[LAK ΔSCF on r2SCAN geometries] indium zinc oxide (amorphous, 5 In per 1 Zn), In atom (with a share of the trapped electrons; neighbours O at 2.14, 2.25, 2.26 and 2.27 Å; nearest metal In at 3.03 Å; 3.35 Å from the defect) at interstitial H (charge -1; as a hydroxyl; nearest metals Zn at 2.5 Å, In at 2.6 Å, In at 2.6 Å, In at 2.7 Å and In at 3.1 Å) (remark: not checked against measurements; a learned potential made the glass; it may ionize in a larger cell; metals trap two of the electrons, and in HSE06 such forms are almost never as stable as charge +1; includes a lasting rearrangement of the glass; without the cell's charged background, about 0.2 eV higher per unit of positive charge): In 3d XPS binding energy shift vs. the mean over In atoms in the defect-free film = -0.52 eV
[r2SCAN ΔSCF] amorphous In-Zn oxide (In:Zn = 1:2), In atom (neighbours O at 2.08, 2.10, 2.11 and 2.16 Å; H at 1.83 Å; nearest metal Zn at 2.85 Å; 1.83 Å from the defect) at interstitial H (charge -1; as H on metal; nearest metals In at 1.8 Å, Zn at 1.9 Å, Zn at 2.1 Å, In at 2.9 Å and In at 2.9 Å) (remark: not checked against measurements; a learned potential made the glass; usually not the lowest form at this charge; without the cell's charged background, about 0.2 eV higher per unit of positive charge): In 3d XPS binding energy shift vs. the mean over In atoms in the defect-free film = -0.33 eV
[HSE06 ΔSCF on r2SCAN geometries] indium zinc oxide (amorphous, 2 In per 1 Zn), In atom (with a share of the trapped electrons; neighbours O at 2.13, 2.15, 2.18 and 2.20 Å; nearest metal In at 2.81 Å; 4.08 Å from the defect) at interstitial H (charge -1; as a hydroxyl; nearest metals In at 2.4 Å, In at 2.5 Å, In at 2.6 Å, Zn at 2.6 Å and In at 2.9 Å) (remark: not checked against measurements; a learned potential made the glass; the structure isn't a minimum in HSE06; it may ionize in a larger cell; metals trap two of the electrons, and in HSE06 such forms are almost never as stable as charge +1; includes a lasting rearrangement of the glass; without the cell's charged background, about 0.2 eV higher per unit of positive charge): In 3d XPS binding energy shift vs. the mean over In atoms in the defect-free film = -0.72 eV
[r2SCAN ΔSCF] amorphous In-Ga-Zn oxide (In:Ga:Zn = 4:1:1), In atom (with a share of the trapped electrons; neighbours O at 2.18, 2.19, 2.23 and 2.56 Å; nearest metal In at 2.95 Å; 1.73 Å from the defect) at an O vacancy with one H 3.5 Å away (charge -1; as H on metal; the missing O was bonded to 2 In and 1 Ga; the metals nearest to the vacant site are In at 1.7 Å, In at 1.8 Å, In at 2.1 Å, In at 3.0 Å and In at 3.6 Å) (remark: not checked against measurements; a learned potential made the glass; it may ionize in a larger cell; metals trap two of the electrons, and in HSE06 such forms are almost never as stable as charge +1; without the cell's charged background, about 0.2 eV higher per unit of positive charge): In 3d XPS binding energy shift vs. the mean over In atoms in the defect-free film = -0.27 eV
[r2SCAN ΔSCF] InP, Se_{P}–P_{In}, charge +1, atom: In with 3 P at 2.52 to 2.55 Å and 1 Se at 2.62 Å, 2.6 Å from the defect (remark: such values missed their lab check, which had only other elements; one k-point can split like atoms by about 0.3 eV): In 3d core-level shift relative to the perfect crystal = 0.30 eV, initial-state contribution to the In 3d core-level shift relative to the perfect crystal = 0.27 eV, final-state contribution to the In 3d core-level shift relative to the perfect crystal = 0.03 eV
[LAK ΔSCF on r2SCAN geometries] non-crystalline In–Ga–Zn oxide with [In]:[Ga]:[Zn] = 2:3:1, In atom (neighbours O at 2.13, 2.14, 2.14, 2.21 and 2.21 Å; H at 1.92 Å; nearest metal Ga at 3.17 Å; 1.92 Å from the defect) at interstitial H (charge -1; as H on metal; nearest metals In at 1.9 Å, In at 1.9 Å, In at 2.8 Å, Ga at 3.0 Å and Ga at 3.1 Å) (remark: not checked against measurements; a learned potential made the glass; usually not the lowest form at this charge; includes a lasting rearrangement of the glass; without the cell's charged background, about 0.2 eV higher per unit of positive charge): In 3d XPS binding energy shift vs. the mean over In atoms in the defect-free film = -0.59 eV
[LAK ΔSCF on r2SCAN geometries] indium gallium oxide (amorphous, 3 In per 1 Ga), In atom (with a share of the trapped electrons; neighbours O at 2.10, 2.13, 2.17 and 2.20 Å; nearest metal Ga at 3.12 Å; 1.85 Å from the defect) at an O vacancy (charge 0; the missing O was bonded to 4 In; nearest metals In at 1.8 Å, In at 2.0 Å, In at 2.4 Å, In at 2.6 Å and In at 3.3 Å) (remark: not checked against measurements; a learned potential made the glass; it may ionize in a larger cell): In 3d XPS binding energy shift vs. the mean over In atoms in the defect-free film = -0.66 eV
[HSE06 ΔSCF on r2SCAN geometries] non-crystalline In–Ga–Zn oxide with [In]:[Ga]:[Zn] = 5:1:6, In atom (with a share of the trapped electrons; neighbours O at 2.08, 2.17, 2.23 and 2.39 Å; nearest metal In at 2.96 Å; 3.98 Å from the defect) at an O vacancy holding one H (charge -1; as H on metal; the missing O was bonded to 4 Zn; nearest metals Zn at 1.8 Å, Zn at 1.9 Å, Zn at 2.1 Å, Zn at 2.1 Å and Ga at 3.5 Å) (remark: not checked against measurements; a learned potential made the glass; it may ionize in a larger cell; metals trap two of the electrons, and in HSE06 such forms are almost never as stable as charge +1; without the cell's charged background, about 0.2 eV higher per unit of positive charge): In 3d XPS binding energy shift vs. the mean over In atoms in the defect-free film = -1.07 eV